Computed values

Formula & Space group & Method & Real dielectric function ε$_{1}$(633 nm) & Imaginary part of the dielectric constant at a wavelength of 633 nm \\
\hline
Pd$_{6}$Si$_{4}$Y & #187 & r2SCAN & 0.11 & 14 \\
AlBaSiZn$_{2}$ & #44 & r2SCAN & 11 & 21 \\
Ga$_{2}$La$_{2}$YZn$_{2}$ & #166 & r2SCAN & -8.8 & 28 \\
CuRh$_{9}$Ti$_{2}$ & #123 & r2SCAN & -15 & 35 \\
SrPtAs2 & Cmcm & r2SCAN & -2.1 & 11 \\
GeIn$_{2}$PdSr & #107 & r2SCAN & 8.4 & 27 \\
Al$_{4}$Au$_{3}$NiY$_{2}$ & #115 & r2SCAN & -5.5 & 11 \\
Hf$_{3}$Si & #221 & r2SCAN & -2.8 & 27 \\